OH-terminated amorphous HfO2 (6.7 OH nm⁻²), reaction HfCl4 → HfCl3* + Cl* at a full inhibitor layer of acetic acid (bound by AcOH + OH* → C2H3O2* + H2O; 6.7 per nm²), less one molecule per cell,, A = 1.19 nm² per cell by r²SCAN+rVV10 (remark: not checked against measurements; one patch of a glass that a learned potential made) -> energy of the adsorbed products relative to the separated reactants -0.55 eV
the gas-phase dissociation Au(CNMe)⁺ → Au + CNMe⁺, CNMe: methyl isocyanide by ωB97M-V//ωB97X-D3(BJ) (remark: not checked against measurements) -> dissociation energy (T = 0 K) 6.10 eV
clean Si(001)-2×1, reaction PH3(g) → PH2* + H* (dissociative adsorption) at neighbouring atoms of two dimers in one row (bare Si and bare Si), 2.36 nm² cell by transition-state theory on RPBE//r²SCAN+rVV10 (remark: r2SCAN+rVV10 missed its lab check on barriers; the path was followed in a higher electronic state) -> log10 of the surface reaction rate constant in s⁻¹, starting from the adsorbed state, at 400 °C 10.1, log10 of the surface reaction rate constant in s⁻¹, starting from the adsorbed state, at 600 °C 10.7, log10 of the surface reaction rate constant in s⁻¹, starting from the adsorbed state, at 800 °C 11.0, log10 of the surface reaction rate constant in s⁻¹, starting from the adsorbed state, at 1000 °C 11.3
methylated amorphous SiO2 (a model of SiOCH), with 2.8 Si-CH3 and 1.4 OH per nm², tricarbonyl(2,3-dimethylbutadiene)ruthenium adsorbed, 1.45 nm² cell by transition-state theory on HSE06-D3(BJ)//r²SCAN+rVV10 (remark: not checked against measurements; one patch of a glass that a learned potential made; the slab may have a lower form) -> log10 of the first-order rate constant for molecular desorption in s⁻¹ at 150 °C 10.8, log10 of the first-order rate constant for molecular desorption in s⁻¹ at 250 °C 12.3
single Bi atom on free-standing monolayer 1H-MoSe2 with a single Mo vacancy by RPBE on r²SCAN+rVV10 geometries (remark: the same calculation in r2SCAN+rVV10 missed its lab check) -> E_ads at the most favorable site, referenced to the isolated atom, positive for binding 2.50 eV, energy at the penetration transition state, referenced to the free atom -0.36 eV, lowest-energy-site energy with respect to an adatom on the pristine monolayer -2.54 eV, ETS for penetration vs. adatom on the pristine sheet -0.40 eV
gaseous WCl(OH), name: chloro(hydroxo)tungsten by CCSD(T)//ωB97X-D3(BJ) (remark: not checked against measurements) -> VDE of the anion 1.67 eV
monoclinic indium gallium zinc oxide (No. 10), iridium dopant on a gallium site, ordered cations, ground-state configuration in each charge state by DFT (r2SCAN) (remark: not checked against measurements) -> (1+/0) charge transition level above the VBM 1.39 eV, rate of change with pressure of ET − EV for the (+1/0) level -8 meV/GPa, pressure coefficient of EC − ε(+1/0) 27 meV/GPa
gas-phase dissociative ionization e⁻ + BuPO3H2 → nBu⁺ (rearranged) + PO(OH)2 + 2 e⁻, parent molecule: butylphosphonic acid by PBE0-D3(BJ)//ωB97X-D3(BJ) (remark: not checked against measurements) -> thermochemical threshold at 0 K 10.81 eV
anatase TiO2 with 1 Be for Ti and 1 O vacancy in 16 formula units, lowest arrangement found, stress-free by HSE06 on r²SCAN+rVV10 geometries (remark: the same calculation in r2SCAN+rVV10 missed its lab check; the rutile cell is partly reconstructed; the rutile cell can't hold a distortion that may lower it; these methods wrongly put other TiO2 phases below rutile) -> energy relative to rutile -51.9 meV per formula unit
cubic yttrium sesquioxide (No. 206), aluminum dopant on an yttrium site, at the 8a Wyckoff position with 6 O nearest neighbours, average distance 2.28 Å by r²SCAN with HSE06 band edges + a polaron self-interaction correction (remark: the host's gap may be too narrow; the carriers probably lie mostly on the host's atoms) -> (1+/0) charge transition level above the VBM 1.07 eV, (1+/0) charge transition level below the CBM 4.58 eV
NHNH* dissociation to NHN* + H* on the TiN(100) surface exposing both N and Ti by rev-vdW-DF2 (remark: not checked against measurements) -> ΔE_rxn (species adsorbed separately) 0.93 eV
adsorbate-free W(110), C atom (bonded to H, C and S, and to W of the surface; one of 2 alike) of intact adsorbed thiophene, surface coverage 0.88 nm⁻² by RPBE ΔSCF on r²SCAN+rVV10 geometries (remark: its lab check passed, but had no case like this; at best metastable, as a reacted form is lower) -> C 1s core-level binding energy (CLBE, Fermi-level reference, aligned to one measured peak) 284.14 eV
amorphous indium gallium zinc oxide with an atomic ratio of In:Ga:Zn = 2:1:2, O atom (bonded to 2 In and 2 Zn at 2.07 to 2.16 Å), melt-quench model no. 1, without defects by LAK on r²SCAN geometries (remark: such values missed their lab check; a learned potential made the glass) -> ¹⁷O quadrupole coupling constant (C_Q) -1.54 MHz
molecular O2 trapped interstitially in an amorphous In/Ga/Zn oxide, In:Ga:Zn = 5:1:6, site bordering a void, geometry at charge 0: spin-triplet O2, both O atoms without metal bonds by DD-PBE0 (remark: a learned potential made the glass; not checked against measurements, and a related check on crystals missed; one site in one model; includes a lasting rearrangement of the glass) -> (0/2−) charge transition level below the CBM 0.92 eV, (1−/2−) charge transition level below the CBM 0.72 eV
gas-phase ion-pair formation e⁻ + Se(NH2)(NEtMe) → Se(NH2)⁻ + NEtMe⁺ (rearranged) + e⁻ by PBE0-D3(BJ)//ωB97X-D3(BJ) (remark: not checked against measurements) -> thermochemical threshold at 0 K 5.85 eV
a-Si3N4 with 4.3 NH2/nm² and 4.3 NH/nm², reaction N-H* + Ru(cymene)(chd) → N-Ru(cymene)(chd·H)* (Ru(cymene)(chd) = (1,3-cyclohexadiene)(p-cymene)ruthenium) at a full inhibitor layer of acetylacetone (enol) (bound by Hacac + NH2* → C5H7O2* + NH3; 3.4 per nm²), 1.16 nm² periodic slab, gas held at 10 Pa by transition-state theory on rev-vdW-DF2//r²SCAN+rVV10 (remark: not checked against measurements; from a constrained structure, not a true saddle; its edge-sharing tetrahedra may be unusually reactive; one patch of a glass that a learned potential made; the final products' energy is unknown; the slab has a lower form; with estimated vibrations) -> log10(net TOF / s⁻¹) at 150 °C, without competing reactions -64.8, log10(net TOF / s⁻¹) at 250 °C, without competing reactions -52.6, log10(net TOF / s⁻¹) at 350 °C, without competing reactions -44.3